Q: What does MACE-MPA-0 (machine-learned potential) give for Ag$_2$HgCl$_2$Br$_2$ in C2, No. 5?
A: The formation energy is -0.6 eV per atom.

Task: estimate the r2SCAN+SOC result for KNaHgF6 in P312.
Answer: formation energy -1.9 eV per atom

Q: What does DFT (r2SCAN) give for LaAuIn$_5$ in P4/mmm, No. 123?
A: The formation energy is -0.4 eV per atom.

Q: What does N12 give for Na$_2$TlInBr$_4$ in P2/m, No. 10?
A: The formation energy is -1.1 eV per atom.

Task: estimate the SCAN+rVV10 result for Sr2PtNi3 in R-3m (remark: doubtful: it includes the strain energy of another functional's geometry).
Answer: formation energy -0.2 eV per atom

Q: What does DFT-PBEsol give for Ti2Fe3P2 in R3m?
A: The formation energy is -0.8 eV per atom.

Q: What does DFT (r2SCAN) give for BaZnAlSi$_2$ in I$\bar{4}$m2, No. 119?
A: The formation energy is -0.3 eV per atom.

Q: What does TM give for Ti2In2N in R-3m?
A: The formation energy is -0.9 eV per atom.

Task: estimate the SevenNet-0 (machine-learned potential) result for Ca2BiSbO6 in R3.
Answer: formation energy -2.1 eV per atom

Q: What does r2SCAN+D3(BJ) give for YBi$_3$Se$_4$F$_4$ in P3m1, No. 156?
A: The formation energy is -1.8 eV per atom.

Task: estimate the DFT (r2SCAN) result for ZrRuCoAl in F$\bar{4}$3m, No. 216.
Answer: formation energy -0.6 eV per atom

Q: What does SCAN+rVV10 give for Tl3GaO4Cl4 in Fmm2?
A: The formation energy is -1.0 eV per atom.